Relaxed structures from a DFT study of Lu on Hf's site next to Ta on Hf's site in HfO2 (P21/c)

They can include metastable forms, forms that only their symmetry keeps from distorting, and reference structures, such as a clean host or a free molecule. Many lattices were held, and may come from another functional. Learned potentials proposed many of the starting structures, and made any amorphous part.

A supercell with the defect (46 Hf, 1 Lu, 96 O and 1 Ta atoms, charge -1, net moment 1 μB), relaxed in HSE06:
144
Lattice="-4.2489 10.3633 -5.2169 4.2489 10.3633 5.2169 11.0918 -5.1816 -5.2374" pbc="T T T"
Lu 7.741 5.372 -8.925
O 6.112 6.555 -7.895
O 6.59 3.784 -7.702
O 6.67 9.039 -7.733
O 8.484 0.878 -7.045
O 3.349 6.035 -7.028
O 8.483 11.246 -7.046
O 8.543 6.074 -6.939
Hf 5.089 4.97 -6.757
Hf 5.093 10.136 -6.761
Hf 7.302 2.372 -6.315
Hf 7.317 7.532 -6.314
Hf 2.195 7.551 -6.311
O 9.009 -1.705 -6.032
O 3.906 3.46 -6.025
O 9.024 3.48 -6.026
O 3.914 8.631 -6.038
O -1.212 8.654 -6.006
O 9.016 8.67 -6.022
O 10.808 -3.884 -5.405
O 10.85 1.265 -5.354
O 5.743 1.258 -5.345
O 0.633 6.426 -5.339
O 5.733 6.426 -5.318
O 10.823 6.435 -5.339
O 0.631 11.616 -5.34
O 5.735 11.618 -5.347
O 10.853 11.597 -5.35
O 6.217 3.924 -5.105
O 1.114 9.102 -5.122
O 6.213 9.11 -5.119
O -2.158 12.17 -4.451
O 8.048 1.724 -4.425
O 2.93 6.908 -4.42
O 8.024 6.929 -4.394
O 2.934 12.086 -4.428
O 8.041 12.077 -4.435
Hf 9.761 2.811 -4.151
Hf 9.761 7.987 -4.153
Hf -0.467 13.176 -4.15
Hf 9.757 13.166 -4.157
Hf 9.781 -2.39 -4.147
Hf 4.654 2.809 -4.146
Hf -0.433 7.975 -4.134
Hf 4.657 7.987 -4.149
Hf 4.649 13.166 -4.148
Hf 6.881 0.213 -3.701
Hf 11.988 0.22 -3.711
Hf 1.764 5.392 -3.695
Hf 6.87 5.401 -3.7
Hf 11.976 5.4 -3.717
Hf 1.754 10.573 -3.69
Hf 6.873 10.575 -3.707
Hf 11.986 10.577 -3.715
Hf 6.872 15.76 -3.703
O 8.596 -0.874 -3.424
O 3.486 4.321 -3.427
O 8.587 4.316 -3.421
O -1.481 9.507 -3.353
O 3.495 9.503 -3.431
O 8.59 9.497 -3.418
O 3.477 14.676 -3.421
O 8.583 14.677 -3.431
O 5.311 1.332 -2.734
O 10.418 1.335 -2.741
O 0.196 6.511 -2.724
O 5.308 6.523 -2.722
O 10.412 6.513 -2.736
O 0.19 11.695 -2.723
O 5.315 11.697 -2.738
O 10.419 11.67 -2.746
O 5.302 16.881 -2.732
O 5.786 -1.338 -2.508
O 5.786 3.846 -2.504
O 10.893 3.845 -2.522
O 0.669 3.851 -2.503
O 0.765 9.02 -2.507
O 5.791 9.026 -2.506
O 10.9 9.022 -2.511
O 0.672 14.207 -2.493
O 5.781 14.207 -2.505
O 2.503 0.868 -1.815
O 7.617 0.863 -1.818
O 7.608 6.043 -1.802
O 2.505 6.057 -1.815
O 12.718 6.057 -1.837
O 2.521 11.245 -1.825
O 7.616 11.232 -1.818
O 2.501 16.411 -1.805
Hf 4.218 -0.219 -1.531
Hf -0.895 4.963 -1.522
Hf 4.228 4.972 -1.534
Hf 9.331 4.967 -1.54
Ta -0.88 10.122 -1.543
Hf 4.223 10.148 -1.542
Hf 9.336 10.147 -1.544
Hf -0.896 15.324 -1.525
Hf 4.211 15.319 -1.533
Hf 1.334 2.377 -1.079
Hf 6.442 2.371 -1.091
Hf 11.548 2.374 -1.102
Hf 1.33 7.561 -1.089
Hf 6.441 7.558 -1.087
Hf 11.558 7.557 -1.095
Hf 1.307 12.712 -1.089
Hf 6.445 12.738 -1.093
Hf 1.315 17.929 -1.08
O 3.062 3.479 -0.835
O 8.162 3.454 -0.818
O 13.23 3.48 -0.819
O 3.054 8.646 -0.805
O 8.159 8.64 -0.813
O 3.036 13.816 -0.81
O 4.873 6.442 -0.113
O 9.985 6.439 -0.127
O 4.879 11.617 -0.13
O 0.191 19.405 0.048
O 0.237 3.942 0.109
O 5.366 3.934 0.102
O 10.459 3.928 0.1
O 0.22 9.116 0.096
O 5.36 9.109 0.103
O 10.463 9.11 0.101
O 0.246 14.276 0.117
O 5.349 14.282 0.107
O 2.065 6.916 0.8
O 7.18 6.904 0.801
O 12.29 6.905 0.79
O 2.067 12.07 0.789
O 7.186 12.083 0.792
O 2.064 17.283 0.813
Hf 3.788 7.995 1.078
Hf 8.901 7.988 1.073
Hf 3.782 13.166 1.073
Hf 6.005 5.398 1.528
Hf 6.007 10.58 1.517
O 2.628 4.342 1.796
O 2.604 9.492 1.804
O 7.727 9.489 1.802
O 2.611 14.669 1.806
O 4.445 6.526 2.495
O 4.447 11.695 2.471
O 4.924 9.035 2.702
Hf 3.35 10.149 3.69
